First-principles data

zinc-blende CdSe, +2.4% biaxial strain parallel to (111) by PBE0@PBE => calculated smallest direct gap 1.840 eV [experiment: unstrained CdSe (zincblende, F-43m): band gap 1.7 eV (300 K)]